First-principles data

- NaCuClI (P4/mmm): PET-MAD-S 1.6 (machine-learned potential) VRH shear modulus G 15.01 GPa, Young's modulus (Voigt–Reuss–Hill average) 39.44 GPa, c<sub>11</sub> 85.68 GPa, c<sub>12</sub> 37.74 GPa, c<sub>13</sub> 15.97 GPa, c<sub>33</sub> 40.08 GPa
- CdMgSSe (No. 25): LDA VRH shear modulus G 16.97 GPa, Young's modulus (Voigt–Reuss–Hill average) 46.45 GPa, Poisson's ratio ν<sub>H</sub> in the Hill approximation 0.368, polycrystalline P-wave velocity 4.415 km/s, polycrystalline shear wave velocity 2.015 km/s
- AgCu<sub>2</sub>Sn (No. 187): PET-OMat-S (machine-learned potential) VRH shear modulus G 13.67 GPa, Young's modulus (Voigt–Reuss–Hill average) 38.81 GPa, c<sub>11</sub> 90.88 GPa, c<sub>12</sub> 80.84 GPa, c<sub>13</sub> 66.18 GPa, c<sub>33</sub> 121.4 GPa
- RuSi (No. 198), keeping the CoSi lattice: GGA-PBEsol VRH shear modulus G 211.2 GPa, Young's modulus (Voigt–Reuss–Hill average) 564.0 GPa, c<sub>11</sub> 844.2 GPa, c<sub>12</sub> 435.4 GPa, c<sub>44</sub> 215.8 GPa
- O<sub>6</sub>SnSr<sub>2</sub>Ti (No. 123): MACE-MPA-0 (machine-learned potential) VRH shear modulus G 92.81 GPa, Young's modulus (Voigt–Reuss–Hill average) 232.0 GPa, c<sub>11</sub> 281.4 GPa, c<sub>12</sub> 101.2 GPa, c<sub>13</sub> 86.37 GPa, c<sub>33</sub> 281.3 GPa
- GeNi<sub>2</sub>Ti (No. 59): MACE-MPA-0 (machine-learned potential) VRH shear modulus G 36.32 GPa, Young's modulus (Voigt–Reuss–Hill average) 101.4 GPa
- Co<sub>3</sub>Fe<sub>3</sub>Ni<sub>4</sub> (No. 99): MEAM (force field) VRH shear modulus G 77.71 GPa, Young's modulus (Voigt–Reuss–Hill average) 205.1 GPa, c<sub>11</sub> 337.9 GPa, c<sub>12</sub> 90.65 GPa, c<sub>13</sub> 137.0 GPa, c<sub>33</sub> 303.8 GPa
- BaCd<sub>3</sub>S<sub>4</sub> (No. 221): MACE-MPA-0 (machine-learned potential) VRH shear modulus G 22.90 GPa, Young's modulus (Voigt–Reuss–Hill average) 60.16 GPa, c<sub>11</sub> 94.06 GPa, c<sub>12</sub> 33.75 GPa, c<sub>44</sub> 19.02 GPa
- wolframite-type GaO<sub>4</sub>Ta: MACE-MPA-0 (machine-learned potential) VRH shear modulus G 81.20 GPa, Young's modulus (Voigt–Reuss–Hill average) 212.6 GPa, Poisson's ratio ν<sub>H</sub> in the Hill approximation 0.309, polycrystalline P-wave velocity 6.088 km/s, polycrystalline shear wave velocity 3.201 km/s, Debye temperature from elastic wave velocities 479.3 K
- Al2PBi (R3m): GGA-PBEsol VRH shear modulus G 29.12 GPa, Young's modulus (Voigt–Reuss–Hill average) 74.79 GPa, c<sub>11</sub> 99.75 GPa, c<sub>12</sub> 38.95 GPa, c<sub>13</sub> 31.29 GPa, c<sub>33</sub> 117.9 GPa
- alpha-Li<sub>3</sub>Sb: GGA-PBE VRH shear modulus G 24.07 GPa, Young's modulus (Voigt–Reuss–Hill average) 56.51 GPa, c<sub>11</sub> 73.73 GPa, c<sub>12</sub> 15.73 GPa, c<sub>13</sub> 2.10 GPa
- Ba2NiWO6 (Fm-3m): r²SCAN VRH shear modulus G 70.90 GPa, Young's modulus (Voigt–Reuss–Hill average) 182.9 GPa, c<sub>11</sub> 208.7 GPa, c<sub>12</sub> 113.1 GPa, c<sub>44</sub> 92.38 GPa, largest atomic spin magnetic moment 1.685 Bohr magnetons [expt.: ordered moment 2.3 μB (perovskite, for Ni, neutron diffraction)]
- ordered Ga<sub>0.5</sub>Al<sub>0.5</sub>P (No. 160): GGA-PBE VRH shear modulus G 48.92 GPa, Young's modulus (Voigt–Reuss–Hill average) 121.9 GPa, c<sub>11</sub> 153.8 GPa, c<sub>12</sub> 47.57 GPa, c<sub>13</sub> 38.14 GPa
- TaW (No. 65): PET-MAD-S 1.6 (machine-learned potential) VRH shear modulus G 70.39 GPa, Young's modulus (Voigt–Reuss–Hill average) 188.0 GPa, total energy with respect to the Imma structure 24.19 meV atom⁻¹, Poisson's ratio ν<sub>H</sub> in the Hill approximation 0.336, polycrystalline P-wave velocity 3.980 km/s, polycrystalline shear wave velocity 1.980 km/s
- Co<sub>2</sub>IrNi (No. 123): MACE-MPA-0 (machine-learned potential) VRH shear modulus G 128.2 GPa, Young's modulus (Voigt–Reuss–Hill average) 324.3 GPa, c<sub>11</sub> 411.2 GPa, c<sub>12</sub> 101.5 GPa, c<sub>13</sub> 171.9 GPa, c<sub>33</sub> 356.4 GPa
- La<sub>3</sub>O<sub>6</sub>Sc (No. 146): MACE-MPA-0 (machine-learned potential) VRH shear modulus G 43.63 GPa, Young's modulus (Voigt–Reuss–Hill average) 113.4 GPa, c<sub>11</sub> 175.6 GPa, c<sub>12</sub> 76.89 GPa, c<sub>13</sub> 48.85 GPa, c<sub>33</sub> 157.0 GPa
- CdN<sub>2</sub>Sn (No. 115): GGA-PBE (remark: doubtful) VRH shear modulus G 46.68 GPa, Young's modulus (Voigt–Reuss–Hill average) 123.6 GPa, c<sub>11</sub> 203.4 GPa, c<sub>12</sub> 48.61 GPa, c<sub>13</sub> 95.39 GPa, c<sub>33</sub> 166.0 GPa
- ordered Ga<sub>0.8</sub>Al<sub>0.2</sub>As (No. 160): PET-OMAD-S (machine-learned potential) VRH shear modulus G 37.14 GPa, Young's modulus (Voigt–Reuss–Hill average) 93.45 GPa
- Fe3Mn (Pm-3m): MACE-MPA-0 (machine-learned potential) VRH shear modulus G 95.92 GPa, Young's modulus (Voigt–Reuss–Hill average) 219.7 GPa, c<sub>11</sub> 177.6 GPa, c<sub>12</sub> 65.94 GPa, c<sub>44</sub> 137.8 GPa, Poisson's ratio ν<sub>H</sub> in the Hill approximation 0.145
- TiTaO4 (I-4m2): SevenNet-0 (machine-learned potential) VRH shear modulus G 35.46 GPa, Young's modulus (Voigt–Reuss–Hill average) 98.39 GPa, c<sub>11</sub> 260.8 GPa, c<sub>12</sub> 208.6 GPa, c<sub>13</sub> 101.4 GPa, c<sub>33</sub> 133.2 GPa
- Li3SrGaTe4 (P-43m): SevenNet-0+D3(BJ) (machine-learned potential) VRH shear modulus G 10.08 GPa, Young's modulus (Voigt–Reuss–Hill average) 26.65 GPa, c<sub>11</sub> 42.54 GPa, c<sub>12</sub> 16.10 GPa, c<sub>44</sub> 8.40 GPa, Poisson's ratio ν<sub>H</sub> in the Hill approximation 0.322
- InN (No. 216): PET-MAD-S 1.6 (machine-learned potential) VRH shear modulus G 52.99 GPa, Young's modulus (Voigt–Reuss–Hill average) 141.0 GPa, energy difference ΔE with respect to the wurtzite phase 14.26 meV atom⁻¹, Poisson's ratio ν<sub>H</sub> in the Hill approximation 0.330, H<sub>V</sub> (empirical estimate) 8.002 GPa, polycrystalline P-wave velocity 5.521 km/s [expt.: InN (P63mc): Vickers hardness 11.2 GPa]
- Pb4SSeTe2 (No. 10): MACE-MPA-0 (machine-learned potential) VRH shear modulus G 21.54 GPa, Young's modulus (Voigt–Reuss–Hill average) 55.10 GPa, Poisson's ratio ν<sub>H</sub> in the Hill approximation 0.279, polycrystalline P-wave velocity 3.014 km/s, polycrystalline shear wave velocity 1.668 km/s, Debye temperature from elastic wave velocities 174.2 K
- IO<sub>4</sub>PSb<sub>4</sub> (No. 12): MACE-MPA-0 (machine-learned potential) VRH shear modulus G 14.99 GPa, Young's modulus (Voigt–Reuss–Hill average) 38.33 GPa, Poisson's ratio ν<sub>H</sub> in the Hill approximation 0.279, polycrystalline P-wave velocity 2.924 km/s, polycrystalline shear wave velocity 1.620 km/s, Debye temperature from elastic wave velocities 196.0 K
- Cs2NaYF6 (Fm-3m), on the lattice of Cs2NaBiF6: GGA-PBE VRH shear modulus G 13.11 GPa, Young's modulus (Voigt–Reuss–Hill average) 33.22 GPa, c<sub>11</sub> 35.46 GPa, c<sub>12</sub> 17.85 GPa, c<sub>44</sub> 17.13 GPa
- AlGa<sub>2</sub>P<sub>3</sub> (No. 44), at 8 gigapascals: GGA-PBEsol VRH shear modulus G 50.85 GPa, Young's modulus (Voigt–Reuss–Hill average) 133.4 GPa, Poisson's ratio ν<sub>H</sub> in the Hill approximation 0.312, polycrystalline P-wave velocity 6.966 km/s, polycrystalline shear wave velocity 3.639 km/s
- Al<sub>2</sub>As<sub>3</sub>Ga (No. 156): GFN1-xTB (tight binding) VRH shear modulus G 28.48 GPa, Young's modulus (Voigt–Reuss–Hill average) 74.31 GPa
- 4H-Cu (No. 194): GFN1-xTB (tight binding) VRH shear modulus G 18.51 GPa, Young's modulus (Voigt–Reuss–Hill average) 51.19 GPa, c<sub>11</sub> 105.6 GPa, c<sub>12</sub> 63.79 GPa, c<sub>13</sub> 52.23 GPa, c<sub>33</sub> 107.0 GPa [expt.: Cu (Fm-3m): shear modulus 44.1 GPa (291 K); Cu (fcc, Fm-3m): Young's modulus 130 GPa (298 K)]
- InO<sub>3</sub>Sc (No. 12): SevenNet-0 (machine-learned potential) VRH shear modulus G 31.26 GPa, Young's modulus (Voigt–Reuss–Hill average) 86.96 GPa
- Cd<sub>6</sub>S<sub>5</sub>Se (No. 164): MACE-MPA-0 (machine-learned potential) VRH shear modulus G 29.59 GPa, Young's modulus (Voigt–Reuss–Hill average) 77.59 GPa, c<sub>11</sub> 106.7 GPa, c<sub>12</sub> 48.44 GPa, c<sub>13</sub> 49.51 GPa, c<sub>33</sub> 107.2 GPa
- fluorite-type O<sub>2</sub>Sn: LDA VRH shear modulus G 70.81 GPa, Young's modulus (Voigt–Reuss–Hill average) 192.3 GPa, c<sub>11</sub> 538.8 GPa, c<sub>12</sub> 68.87 GPa, c<sub>44</sub> 21.97 GPa [expt.: O2Sn (P42/mnm): shear modulus 98 GPa (polycrystal, 293 K), Young's modulus 263 GPa (298 K)]
- Ga5AlP3Sb3 (R3): PET-OMat-S (machine-learned potential) VRH shear modulus G 29.60 GPa, Young's modulus (Voigt–Reuss–Hill average) 75.44 GPa, c<sub>11</sub> 97.34 GPa, c<sub>12</sub> 38.65 GPa, c<sub>13</sub> 26.50 GPa, c<sub>33</sub> 124.6 GPa